crystal & space group & method & remark & energy of mixing from Bi2Te3 and Sb2Te3 in the R-3m structure [meV/atom] \\
\hline
monoclinic BiSb$_{3}$Te$_{6}$ & Pm & LDA (VWN) & doubtful: it includes the strain energy of another functional's geometry & 1.404 \\
monoclinic BiSbTe$_{3}$ & P2/m & LDA (VWN) & doubtful: it includes the strain energy of another functional's geometry & 1.687 \\